Calculations on CuBC4N4 (P-43m) (-2.4% biaxial strain in the (001) plane, other dimensions held) with GGA-PBEsol yield an E(ε) − E(0) of 8.697 meV/atom and a mean in-plane normal stress in the tension-positive convention of -3.961 GPa.
With PET-OMat-S (machine-learned potential), we obtain for tetragonal ordered Ga₀.₅Al₀.₅P (P4̄m2) (ε_biax = -1.6% in the (110) plane) an E(ε) − E(0) of 4.476 meV/atom and a mean in-plane normal stress in the tension-positive convention of -2.162 GPa.
With r2SCAN+D4, we obtain for trigonal barium zinc hydride (Ba₂ZnH₆) (P3̄m1) (ε_biax = +2.4% in the (0001) plane) an E(ε) − E(0) of 5.271 meV/atom and a mean in-plane normal stress in the tension-positive convention of 2.585 GPa.
Calculations on rutile titanium dioxide (P4₂/mnm) (+1.8% [110]/[001] shear strain) with LDA yield an E(ε) − E(0) of 1.295 meV/atom and a τ of 2.289 GPa.
With r²SCAN, we obtain for LiIrTe2 (P-3m1) (+6.75% shear strain between [11-20] and [1-100]) an E(ε) − E(0) of 16.72 meV/atom and a τ of 3.590 GPa.
With TPSS, we obtain for cubic Ta-Ni-Ga compound TaNiGa (F4̄3m) (ε_biax = -1% in the (001) plane) an E(ε) − E(0) of 3.302 meV/atom and a mean in-plane normal stress in the tension-positive convention of -3.271 GPa.
With HSE, we obtain for orthorhombic barium copper arsenide (BaCu₄As₂) (Cmmm) (ε_biax = -1.2% in the (100) plane) (remark: doubtful) an E(ε) − E(0) of 2.559 meV/atom.
With HISS, we obtain for monoclinic In₅GaAs₂Sb₄ (C2) (ε_biax = +3% in the (001) plane) an E(ε) − E(0) of 18.72 meV/atom and a mean in-plane normal stress in the tension-positive convention of 2.969 GPa.
With LDA, we obtain for orthorhombic ordered ZnS₀.₂₅Se₀.₅Te₀.₂₅ (Pmm2) (+2.4% [100]/[010] shear strain) an E(ε) − E(0) of 0.799 meV/atom and a τ of 0.478 GPa.
Calculations on tetragonal LaBi₂O₄Br (P4/mmm) (-0.8% axial strain in the [100] direction) with PET-OMAD-S (machine-learned potential) yield an E(ε) − E(0) of 0.721 meV/atom and a uniaxial normal stress (compression negative) of -1.583 GPa.
Calculations on orthorhombic ordered SnS₁.₅Se₀.₅ (Ima2) (ε_biax = -2% in the (001) plane) with GGA-PBEsol yield an E(ε) − E(0) of 5.338 meV/atom and a mean in-plane normal stress in the tension-positive convention of -1.824 GPa.
Calculations on trigonal Pb₂SnSTe₂ (P3m1) (ε_biax = +1.6% in the (0001) plane) with GGA-PBEsol yield an E(ε) − E(0) of 3.227 meV/atom and a mean in-plane normal stress in the tension-positive convention of 1.068 GPa.
Calculations on MgAl2O4 spinel (Fd-3m) (-0.8% uniaxial strain along [110]) with r²SCAN yield an E(ε) − E(0) of 0.597 meV/atom and a uniaxial normal stress (compression negative) of -2.372 GPa.
With PBEsol+D3(BJ), we obtain for rutile GeO2 (P42/mnm) (+1.6% uniaxial strain along [001]) an E(ε) − E(0) of 3.171 meV/atom and a uniaxial normal stress (compression negative) of 6.689 GPa.
Calculations on monoclinic ordered In₀.₅Al₀.₂₅Ga₀.₂₅P₀.₇₅As₀.₂₅ (Cm) (ε_biax = +0.5% in the (010) plane) with r²SCAN yield an E(ε) − E(0) of 0.565 meV/atom and a mean in-plane normal stress in the tension-positive convention of 0.765 GPa.
With GGA-PBEsol, we obtain for hexagonal yttrium dialuminide (YAl₂) (P6/mmm) (ε_biax = +1% in the (0001) plane) (remark: doubtful) an E(ε) − E(0) of 2.109 meV/atom.
With MS1, we obtain for orthorhombic zinc silicon nitride (+3.6% [001]/[100] shear strain) (remark: doubtful: the cell may not be fully relaxed) an E(ε) − E(0) of 4.104 meV/atom.
With r2SCAN+SOC, we obtain for rhombohedral ordered In₀.₇₅Ga₀.₂₅P₀.₇₅Sb₀.₂₅ (R3m) (-1.5% axial strain in the [11̄00] direction) an E(ε) − E(0) of 1.745 meV/atom and a uniaxial normal stress (compression negative) of -1.398 GPa.
With HSE, we obtain for trigonal GaAl₃N₃As (P3m1) (ε_biax = -1.6% in the (0001) plane) (remark: doubtful) an E(ε) − E(0) of 6.320 meV/atom.
With GGA-PBEsol, we obtain for trigonal Zn₂Hg₄Se₅Te (P3m1) (ε_biax = +3% in the (101̄0) plane) an E(ε) − E(0) of 11.33 meV/atom and a mean in-plane normal stress in the tension-positive convention of 2.238 GPa.
With SCAN, we obtain for tetragonal NaLiAg₂HfS₄ (P4̄2m) ((001) in-plane biaxial strain of +2%, no out-of-plane cell relaxation) an E(ε) − E(0) of 4.894 meV/atom and a mean in-plane normal stress in the tension-positive convention of 1.614 GPa.
With PET-OMat-S (machine-learned potential), we obtain for tetragonal calcium chromium manganese phosphide (CaCrMnP₂) (I4̄m2) (ε_biax = -1.5% in the (100) plane) an E(ε) − E(0) of 2.752 meV/atom and a mean in-plane normal stress in the tension-positive convention of -1.862 GPa.
Calculations on rhombohedral magnesium cyanamide (MgCN₂) (R3̄m) (ε_biax = +2% in the (112̄0) plane) with optB86b-vdW yield an E(ε) − E(0) of 7.543 meV/atom and a mean in-plane normal stress in the tension-positive convention of 5.568 GPa.
Calculations on orthorhombic ordered Ga₀.₂Al₀.₈N (Immm) (-3% axial strain in the [010] direction) with GGA-PBEsol yield an E(ε) − E(0) of 9.007 meV/atom and a uniaxial normal stress (compression negative) of -11.69 GPa.
Calculations on trigonal ordered Sc₀.₂₅Ga₀.₂₅Al₀.₅N (P3m1) (-1.5% axial strain in the [0001] direction) with r²SCAN yield an E(ε) − E(0) of 2.214 meV/atom and a uniaxial normal stress (compression negative) of -3.806 GPa.
Calculations on hexagonal boron nitride (+1.5% [0001]/[11̄00] shear strain) with rVV10 yield an E(ε) − E(0) of 0.049 meV/atom and a τ of 0.072 GPa.
Calculations on trigonal magnesium lanthanum copper phosphide (MgLaCuP₂) (P3m1) ((112̄0) in-plane biaxial strain of -2.4%, no out-of-plane cell relaxation) with r²SCAN yield an E(ε) − E(0) of 15.37 meV/atom and a mean in-plane normal stress in the tension-positive convention of -5.251 GPa.
Calculations on rhombohedral ordered Cd₀.₂₅Zn₀.₇₅S₀.₇₅Se₀.₂₅ (R3m) (+1.5% [0001]/[112̄0] shear strain) with PET-MAD-S 1.6 (machine-learned potential) yield an E(ε) − E(0) of 0.273 meV/atom and a τ of 0.295 GPa.
With MACE-MPA-0 (machine-learned potential), we obtain for Rh2O3(II)-type gallium(III) oxide (ε_biax = -0.5% in the (010) plane) an E(ε) − E(0) of 0.557 meV/atom and a mean in-plane normal stress in the tension-positive convention of -1.850 GPa.
With WC, we obtain for rhombohedral rubidium hexafluorobromate (RbBrF₆) (R3̄m) ((101̄0) in-plane biaxial strain of +3%, no out-of-plane cell relaxation) an E(ε) − E(0) of 2.881 meV/atom and a mean in-plane normal stress in the tension-positive convention of 0.841 GPa.
Calculations on half-Heusler ZrNiGe (F4̄3m) (ε_biax = +3% in the (001) plane) with r²SCAN yield an E(ε) − E(0) of 25.66 meV/atom and a mean in-plane normal stress in the tension-positive convention of 7.907 GPa.
Calculations on tetragonal beryllium mercury zinc sulfide (Be₂Hg₂ZnS₅) (I4̄m2) (-3.6% axial strain in the [110] direction) with PET-MAD-S 1.6 (machine-learned potential) yield an E(ε) − E(0) of 4.441 meV/atom and a uniaxial normal stress (compression negative) of -1.959 GPa.